formula  system  method  remark  segregation energy relative to the equivalent site in bulk TiSi2 (negative if bound), most stable site [eV]
substitutional Co on Ti sites at the (011) twin boundary in C54 TiSi2  0.88 solute atoms nm⁻², cell setting with a shortest and c longest  r²SCAN  not checked against measurements; the solute's site lies off the boundary plane  0.03